An antimony-on-silicon substitution (SbSi) in 4H-SiC (polytype 4H, site Si_h, q = +1, N_def = 1E20 cm^-3, carrier scattering excluded) was studied in HSE06 (partly with r2SCAN force constants) + T-matrix and Boltzmann transport (remark: the same calculation in r2SCAN missed its lab check on dopants that give free carriers; the defect's scattering is probably a little low; from a small supercell, whose images affect the defect strongly), where its average phonon-defect scattering rate at 2 THz equals 1.1 ns⁻¹, its average phonon-defect scattering rate at 3 THz equals 9.9 ns⁻¹, its average phonon-defect scattering rate at 4 THz equals 92 ns⁻¹, its average phonon-defect scattering rate at 6 THz equals 240 ns⁻¹, its average phonon-defect scattering rate at 8 THz equals 75 ns⁻¹ and its average phonon-defect scattering rate at 12 THz equals 66 ns⁻¹. A vacancy on the O sublattice of monoclinic Ga2O3 (threefold-coordinated O site with two octahedral Ga neighbors, +2 charge state, free-carrier scattering neglected, defect concentration 1 × 10²⁰ cm⁻³) was studied in HSE06 (partly with r2SCAN force constants) + T-matrix and Boltzmann transport (remark: the same calculation in r2SCAN missed its lab check on dopants that give free carriers; the defect's scattering is probably a little low; the longest shear waves are probably too slow; a lower structure may have been missed; this charge state may not be the stable one), where its average phonon-defect scattering rate at 1 THz equals 2.4 ns⁻¹. A carbon-on-oxygen substitution (CO) in MgO in Fm-3m, cubic (charge q = 0, 2S = 2, n_def = 1×10²⁰ cm⁻³) was studied in PBEsol (partly with r2SCAN force constants) + T-matrix and Boltzmann transport (remark: the same calculation in r2SCAN missed its lab check; leaves out scattering by the defect's spin or reorientation; the change in the bonds probably reaches beyond the atoms calculated), where its average phonon-defect scattering rate at 2 THz equals 0.55 ns⁻¹, its average phonon-defect scattering rate at 3 THz equals 3.0 ns⁻¹, its average phonon-defect scattering rate at 4 THz equals 11 ns⁻¹, its average phonon-defect scattering rate at 6 THz equals 56 ns⁻¹, its average phonon-defect scattering rate at 8 THz equals 91 ns⁻¹ and its average phonon-defect scattering rate at 12 THz equals 120 ns⁻¹. As on N's site in BN in F-43m (neutral, 1e20 defects/cm³) was studied in r2SCAN + T-matrix and Boltzmann transport (remark: this method missed its lab check), where its average phonon-defect scattering rate at 3 THz equals 0.67 ns⁻¹, its average phonon-defect scattering rate at 4 THz equals 2.6 ns⁻¹, its average phonon-defect scattering rate at 6 THz equals 29 ns⁻¹, its average phonon-defect scattering rate at 8 THz equals 380 ns⁻¹, its average phonon-defect scattering rate at 12 THz equals 120 ns⁻¹ and its average phonon-defect scattering rate at 16 THz equals 110 ns⁻¹. Pb on Al's site in wurtzite AlN in P63mc (charge -1, no free-carrier scattering, 1e20 defects/cm³) was studied in PBEsol (partly with r2SCAN force constants) + T-matrix and Boltzmann transport (remark: the same calculation in r2SCAN missed its lab check on dopants that give free carriers; the defect's scattering is probably a little low), where its average phonon-defect scattering rate at 2 THz equals 590 ns⁻¹, its average phonon-defect scattering rate at 3 THz equals 330 ns⁻¹, its average phonon-defect scattering rate at 4 THz equals 87 ns⁻¹, its average phonon-defect scattering rate at 6 THz equals 98 ns⁻¹, its average phonon-defect scattering rate at 8 THz equals 130 ns⁻¹ and its average phonon-defect scattering rate at 12 THz equals 140 ns⁻¹. A magnesium interstitial (Mg_i) in C in Fd-3m, cubic (neutral point defects, number density 1·10²⁰ cm⁻³) was studied in PBEsol (partly with r2SCAN force constants) + T-matrix and Boltzmann transport (remark: the same calculation in r2SCAN missed its lab check; from a small supercell, whose images affect the defect strongly), where its average phonon-defect scattering rate at 4 THz equals 2.6 ns⁻¹, its average phonon-defect scattering rate at 6 THz equals 33 ns⁻¹, its average phonon-defect scattering rate at 8 THz equals 320 ns⁻¹, its average phonon-defect scattering rate at 12 THz equals 250 ns⁻¹, its average phonon-defect scattering rate at 16 THz equals 230 ns⁻¹ and its average phonon-defect scattering rate at 24 THz equals 190 ns⁻¹. Selenium on a lattice site (SeGe) in diamond-cubic Ge (neutral point defects, number density 1·10²⁰ cm⁻³) was studied in r2SCAN + T-matrix and Boltzmann transport (remark: this method missed its lab check; rough, as its electronic state depends on the k-points; sensitive to a small gap between the defect's levels), where its average phonon-defect scattering rate at 0.5 THz equals 0.11 ns⁻¹, its average phonon-defect scattering rate at 1 THz equals 2.1 ns⁻¹, its average phonon-defect scattering rate at 1.5 THz equals 19 ns⁻¹, its average phonon-defect scattering rate at 2 THz equals 69 ns⁻¹, its average phonon-defect scattering rate at 3 THz equals 36 ns⁻¹ and its average phonon-defect scattering rate at 4 THz equals 30 ns⁻¹. Within HSE06 (partly with r2SCAN force constants) + T-matrix and Boltzmann transport, Mo on Zn's site in wurtzite ZnO in P63mc (charge +4, no free-carrier scattering, 1e20 defects/cm³) (remark: the same calculation in r2SCAN missed its lab check on dopants that give free carriers; the defect's scattering is probably a little low; the change in the bonds probably reaches beyond the atoms calculated; rough, as an atom is too loosely held to be harmonic) is found to have an average phonon-defect scattering rate at 1.5 THz of 140 ns⁻¹, an average phonon-defect scattering rate at 2 THz of 200 ns⁻¹, an average phonon-defect scattering rate at 3 THz of 160 ns⁻¹ and an average phonon-defect scattering rate at 4 THz of 150 ns⁻¹. Within HSE06 (partly with r2SCAN force constants) + T-matrix and Boltzmann transport, a gallium-on-germanium substitution (GaGe) in zincblende GeSi (ordered host, 1×10²⁰ defects per cm³ in charge state -1, excluding free-carrier scattering) (remark: the same calculation in r2SCAN missed its lab check on dopants that give free carriers; the real, disordered material conducts heat much less well) is found to have an average phonon-defect scattering rate at 0.5 THz of 0.0011 ns⁻¹, an average phonon-defect scattering rate at 1 THz of 0.017 ns⁻¹, an average phonon-defect scattering rate at 1.5 THz of 0.085 ns⁻¹, an average phonon-defect scattering rate at 2 THz of 0.36 ns⁻¹, an average phonon-defect scattering rate at 3 THz of 10 ns⁻¹ and an average phonon-defect scattering rate at 4 THz of 9.4 ns⁻¹. Er on Ga's site in zinc-blende GaAs in F-43m (neutral, 1e20 defects/cm³) was studied in PBEsol (partly with r2SCAN force constants) + T-matrix and Boltzmann transport (remark: the same calculation in r2SCAN missed its lab check; from a small supercell, whose images affect the defect strongly), where its average phonon-defect scattering rate at 0.5 THz equals 0.26 ns⁻¹, its average phonon-defect scattering rate at 1 THz equals 21 ns⁻¹, its average phonon-defect scattering rate at 1.5 THz equals 76 ns⁻¹, its average phonon-defect scattering rate at 2 THz equals 87 ns⁻¹, its average phonon-defect scattering rate at 3 THz equals 50 ns⁻¹ and its average phonon-defect scattering rate at 4 THz equals 8.8 ns⁻¹. Within PBEsol (partly with r2SCAN force constants) + T-matrix and Boltzmann transport, a silicon-on-indium substitution (SiIn) in bixbyite In2O3 in Ia-3, cubic (1 × 10²⁰ cm⁻³ defects in the +1 charge state on S6 indium sites, excluding phonon scattering by free carriers) (remark: the same calculation in r2SCAN missed its lab check on dopants that give free carriers; the defect's scattering is probably a little low) is found to have an average phonon-defect scattering rate at 0.5 THz of 0.019 ns⁻¹, an average phonon-defect scattering rate at 1 THz of 0.30 ns⁻¹, an average phonon-defect scattering rate at 1.5 THz of 1.6 ns⁻¹, an average phonon-defect scattering rate at 2 THz of 5.5 ns⁻¹, an average phonon-defect scattering rate at 3 THz of 35 ns⁻¹ and an average phonon-defect scattering rate at 4 THz of 60 ns⁻¹. Within HSE06 (partly with r2SCAN force constants) + T-matrix and Boltzmann transport, a tin-on-indium substitution (SnIn) in zincblende InP (1×10²⁰ cm⁻³ of defects in the +1 charge state, neglecting phonon-carrier scattering) (remark: the same calculation in r2SCAN missed its lab check on dopants that give free carriers; the defect's scattering is probably a little low) is found to have an average phonon-defect scattering rate at 0.5 THz of 0.0027 ns⁻¹, an average phonon-defect scattering rate at 1 THz of 0.053 ns⁻¹, an average phonon-defect scattering rate at 1.5 THz of 0.73 ns⁻¹, an average phonon-defect scattering rate at 2 THz of 9.4 ns⁻¹ and an average phonon-defect scattering rate at 3 THz of 20 ns⁻¹. Within r2SCAN + T-matrix and Boltzmann transport, yttrium on a lattice site (YSi) in c-Si (defect charge -1, Y in a relaxed off-site position, scattering by free carriers excluded, 1e20 defects per cm³) (remark: this method missed its lab check on dopants that give free carriers; rough, as an atom is too loosely held to be harmonic) is found to have an average phonon-defect scattering rate at 1 THz of 470 ns⁻¹, an average phonon-defect scattering rate at 1.5 THz of 7.8 ns⁻¹, an average phonon-defect scattering rate at 2 THz of 17 ns⁻¹, an average phonon-defect scattering rate at 3 THz of 240 ns⁻¹, an average phonon-defect scattering rate at 4 THz of 230 ns⁻¹ and an average phonon-defect scattering rate at 6 THz of 180 ns⁻¹. Interstitial O in wurtzite GaN in P63mc (charge +1, 1 unpaired electron, no free-carrier scattering, 1e20 defects/cm³) was studied in r2SCAN + T-matrix and Boltzmann transport (remark: this method missed its lab check on dopants that give free carriers; the defect's scattering is probably a little low; leaves out scattering by the defect's spin or reorientation), where its average phonon-defect scattering rate at 1 THz equals 0.052 ns⁻¹, its average phonon-defect scattering rate at 1.5 THz equals 0.31 ns⁻¹, its average phonon-defect scattering rate at 2 THz equals 1.3 ns⁻¹, its average phonon-defect scattering rate at 3 THz equals 18 ns⁻¹, its average phonon-defect scattering rate at 4 THz equals 84 ns⁻¹ and its average phonon-defect scattering rate at 6 THz equals 44 ns⁻¹. A hydrogen interstitial (H_i) in α-BeO (1×10²⁰ cm⁻³ of defects in the -1 charge state, neglecting phonon-carrier scattering) was studied in HSE06 (partly with r2SCAN force constants) + T-matrix and Boltzmann transport (remark: the same calculation in r2SCAN missed its lab check on dopants that give free carriers; the defect's scattering is probably a little low), where its average phonon-defect scattering rate at 3 THz equals 0.59 ns⁻¹, its average phonon-defect scattering rate at 4 THz equals 1.9 ns⁻¹, its average phonon-defect scattering rate at 6 THz equals 9.5 ns⁻¹, its average phonon-defect scattering rate at 8 THz equals 43 ns⁻¹, its average phonon-defect scattering rate at 12 THz equals 110 ns⁻¹ and its average phonon-defect scattering rate at 16 THz equals 120 ns⁻¹.